DFT results

compound & space group & theory & result \\
\hline
BaIr intermetallic & R-3m & r2SCAN+rVV10 & nearest neighbours (Ir–Ir) 2.52 Å; nearest neighbours (Ba–Ir) 3.30 Å \\
BaSr2GaO4F & I4/mcm & r2SCAN meta-GGA & nearest neighbours (Ga–O) 1.86 Å; nearest neighbours (Sr–O) 2.46 Å; nearest neighbours (Sr–F) 2.57 Å; nearest neighbours (Ba–F) 2.86 Å \\
TiTe4 (titanium telluride) & P4/mcc & r2SCAN+rVV10 & nearest neighbours (Ti–Te) 2.88 Å \\
Ta2W2O11 (tantalum tungsten oxide) & R-3m & r2SCAN+rVV10 & nearest neighbours (W–O) 1.72 Å; nearest neighbours (Ta–O) 1.91 Å \\
YbAgSi (ytterbium silver silicide) & P-62m & r2SCAN meta-GGA & nearest neighbours (Ag–Si) 2.68 Å; nearest neighbours (Yb–Si) 2.95 Å \\
arsenic triselenide & C2/m & r2SCAN+rVV10 & nearest neighbours (As–Se) 2.42 Å \\
TiNb3S6 (titanium niobium sulfide) & P6322 & r2SCAN meta-GGA & nearest neighbours (Nb–S) 2.48 Å; nearest neighbours (Ti–S) 2.48 Å \\
Ti2Te (titanium telluride) & C2/m & r2SCAN meta-GGA & nearest neighbours (Ti–Ti) 2.73 Å; nearest neighbours (Ti–Te) 2.75 Å \\
chalcopyrite InGaP2 & I-42d & r2SCAN meta-GGA & nearest neighbours (Ga–P) 2.37 Å; nearest neighbours (In–P) 2.55 Å \\
LiZnCl3 (lithium zinc chloride) & Cmc21 & r2SCAN+rVV10 & nearest neighbours (Zn–Cl) 2.21 Å; nearest neighbours (Li–Cl) 2.45 Å \\
Rb2TbScTe4 (rubidium terbium scandium telluride) & P2/m & r2SCAN+rVV10 & nearest neighbours (Sc–Te) 2.98 Å; nearest neighbours (Tb–Te) 3.08 Å; nearest neighbours (Rb–Te) 3.56 Å \\
PaH2Cl2 & R-3m & r2SCAN+rVV10 & nearest neighbours (Pa–H) 2.17 Å; nearest neighbours (H–Cl) 2.46 Å \\